Simulation summary

Calculations on GaAlO3 (space group Cm, No. 8) ((100)-plane biaxial strain: +1%) with BLYP+D3(BJ) yield an electron effective mass m* of 0.32 m_0.
With GGA-PBE, we obtain for SnSiS4 (space group I-4, No. 82) an electron effective mass m* of 0.44 m_0.